DFT results

Mn<sub>2</sub>CuH<sub>4</sub> (space group Fd-3m) by DFT-r2SCAN → maximum on-site magnetic moment 2.30 μB, magnetic polarization J 1.22 T, magnitude of the spin polarisation P at the Fermi energy 30 %, energy of the lowest non-ferromagnetic order relative to the ferromagnetic state 34 meV per magnetic atom